Computed values

Crystal, System, Theory, Remark, Fraction of electrons reflected into another band
"Rh/Si-terminated B20 RhSi(100) with a flat, clean surface", "terminated with the top layer 0.89 Å above the next (Rh/Si) layer, (1×1) surface cell", r²SCAN, not checked against measurements; leaves out conduction by topological surface states, 0.33
"D022 Al3Nb(112) with a flat, clean surface", primitive surface cell, r²SCAN, not checked against measurements, 0.09
"fcc rhodium (331) with a clean, smooth surface", (1×1) surface cell, r²SCAN, not checked against measurements, 0.41
"C54 TiSi2(001) with a flat, clean surface", "primitive surface cell, with a the shortest axis and c the longest", r²SCAN, not checked against measurements; the bare face reconstructs in a wider cell, 0.12
"IrSi (MnP-type) (001) plane, Si-terminated, no roughness or adsorbates", "cleaved so that the top layer lies 0.79 Å above the next layer, (Si), 1×1 cell", r²SCAN, not checked against measurements, 0.16
"fcc copper (111) with a clean, smooth surface", (1×1) surface cell, r²SCAN, not checked against measurements, 0.00
"HfAl (CrB-type) (010) plane, Hf-terminated, no roughness or adsorbates", "cleaved so that the top layer lies 1.00 Å above the next layer, (Al), 1×1 cell", r²SCAN, not checked against measurements, 0.10
"Co/Si-terminated B20 CoSi(100) with a flat, clean surface", "cut with its top layer 1.32 Å above the next (Co/Si) layer, primitive surface cell", r²SCAN, not checked against measurements; leaves out conduction by topological surface states, 0.48
hcp Ru(0001) with an ordered adlayer of one H atom per primitive surface cell, (1×1) surface cell, r²SCAN, not checked against measurements; the layer's order was imposed; the layer has no moiré or disorder to scatter from, 0.06
"smooth, clean P6322-Al5W(0001) surface, Al-terminated", (1×1) surface cell, r²SCAN, not checked against measurements, 0.02
Si-terminated fluorite CoSi2(111) with an ordered adlayer of one H atom per primitive surface cell, "cleaved so that the top layer lies 0.77 Å above the next layer, (Co), 1×1 cell", r²SCAN, not checked against measurements; the layer's order was imposed; the layer has no moiré or disorder to scatter from, 0.46
"atomically smooth, adsorbate-free Si-terminated WSi2(101) in the C11b structure", "cleaved so that the top layer lies 0.99 Å above the next layer, (W), 1×1 cell", r²SCAN, not checked against measurements, 0.04